DFT (LDA) predicts that BaCdNi2 [R-3m, no. 166] (cell parameters taken from BaRh2Cd) has a density of states within about 0.2 eV of the Fermi level of 0.703 states/eV per atom and a mean Fermi velocity of 4.423 10⁵ m/s.
PET-OMat-S (machine-learned potential) predicts that Ba3S2Se [P-3m1, no. 164] has a volume of 34.9 Å³ per atom.
DFT-HSE06 predicts that BaSrNF [R3m] has a calculated band gap of 2.82 eV.
PBEsol+D3(BJ)-ATM predicts that ordered Cd0.25Zn0.75S0.75Se0.25 [Pmm2, no. 25] has a volume of 20.7 Å³ per atom.
PBE0 predicts that BaLa2O6Ti [R3, no. 146] has a calculated band gap of 5.79 eV.
DFT-HSE06 gives GaAl2InPAs3 [Pm] a density of 4.360 g/cm³, a mean distance to the nearest neighbour of 2.441 Å, a lattice constant a of 5.733 Å, a lattice constant b of 4.047 Å, a lattice constant c of 8.114 Å and a β of the conventional cell of 90.14 °.
DFT-PBEsol predicts that Al4FeNi3 [P4/mmm, no. 123] (-1.2% isotropic strain within the (100) plane) has a lowest optical phonon at the zone centre (negative if imaginary) of 126.1 cm⁻¹.
optB88-vdW gives AgAl3Ge2Y3 [P-62m, no. 189] a volume of 20.6 Å³ per atom.
DFT (LDA) gives Al2Bi3Ga2P [Amm2, no. 38] a volume of 27.7 Å³ per atom.
DFT-PBEsol gives BeCdSe2 [I-42d, no. 122] a formation energy of -0.66 eV per atom.
DFT-HSE06 predicts that MnScAlS2Se2 [P1] has a magnetic moment of 0.71 μB per atom.
DFT-PBEsol gives Pd10TaZr [C2/m, no. 12] a lowest optical phonon at the zone centre (negative if imaginary) of 81.79 cm⁻¹.
r2SCAN+SOC gives AgCu2Mo [Pmm2, no. 25] a formation energy of 0.46 eV per atom.
DFT-PBEsol predicts that Mg2Zn2STe3 [Pmm2] has a hole mass (harmonic mean over directions) of 0.476 m_e, a shear modulus (Hill average) of 17.58 GPa, a Young's modulus (Hill average) of 46.84 GPa, a Poisson's ratio (Hill average) of 0.332 and a longitudinal speed of sound in a polycrystal of 3.978 km/s.
PET-MAD-S 1.6 (machine-learned potential) gives FNaRaS [P4/nmm, no. 129] a volume of 23.9 Å³ per atom.
TM gives ordered CdSe0.75Te0.25 [Pm, no. 6] a volume of 29.9 Å³ per atom.
DFT-HSE06 predicts that Mg3S2Se [R3m] has a calculated smallest direct gap of 3.838 eV.
N12 predicts that Cu2ZnSnS4 [I-42m] (+2.25% uniaxial strain along [100]) has a lowest optical phonon at the zone centre (negative if imaginary) of 77.30 cm⁻¹.
SevenNet-l3i5 (machine-learned potential) gives Ag5Pd [R32, no. 155] a lowest optical phonon at the zone centre (negative if imaginary) of 70.51 cm⁻¹.
DFT-HSE06 predicts that AgBr6Ca2Li [R3, no. 146] (ε = +4.5% along [1-100], all other strain components zero) has a calculated smallest direct gap of 4.484 eV, an energy relative to the unstrained cell of 6.251 meV/atom and a uniaxial stress, positive in tension of 1.431 GPa.
DFT-r2SCAN predicts that Br6KV [C2/m, no. 12] has a mean distance from the K site to its 10 nearest neighbours of 3.615 Å.
DFT-r2SCAN gives Ag5Co [Cmmm, no. 65] (remark: not the ground state) a volume of 16.5 Å³ per atom.
DFT-HSE06 gives TaGa [Cmmm] (remark: doubtful) a density of states within about 0.2 eV of the Fermi level of 0.347 states/eV per atom.
DFT-r2SCAN gives CuNbSe2 [P63mc, no. 186] a lattice constant a of 3.553 Å, a lattice constant c of 13.79 Å, a density of 6.923 g/cm³ and a mean distance to the nearest neighbour of 2.415 Å.
SCAN+rVV10 predicts that Ga2STe2 [Imm2, no. 44] has a calculated band gap of 1.64 eV.
DFT-HSE06 gives YSeO3F [P21/m] a calculated smallest direct gap of 5.612 eV.
DFT-PBEsol gives C7Cr2Si2Ti3 [R3m, no. 160] a magnetic moment of 0.21 μB per atom.
DFT-HSE06 predicts that NbVN [P4/nmm] has a volume of 11.4 Å³ per atom.
PBEsol+SOC predicts that ZrTiAs [I4/mmm] (at 10 GPa) has a calculated band gap of 0.00 eV.
DFT-PBEsol predicts that ordered In0.5Al0.5MoO4 [P-3m1, no. 164] (remark: doubtful: two programs disagree under PBEsol) has a lowest optical phonon at the zone centre (negative if imaginary) of 27.75 cm⁻¹.
DFT-PBEsol predicts that ordered Mg0.5Hg0.5SiAs2 [I-4, no. 82] has a volume of 23.5 Å³ per atom.
WC gives Pt3Ta [Pm-3m, no. 221] a density of states within about 0.2 eV of the Fermi level of 1.274 states/eV per atom and a mean Fermi velocity of 2.546 10⁵ m/s.